Computed values

* NF3 on the 2×1 reconstructed Si(100) surface terminated by one Cl per dimer atom, coverage 0.85 per nm², intact: r2SCAN+rVV10 (remark: at best metastable, as a reacted form is lower in r2SCAN+rVV10) shortest nonbonded N···Cl distance between adsorbate N and surface Cl 3.40 Å, maximum adsorption-induced F–N bond length change 0.002 Å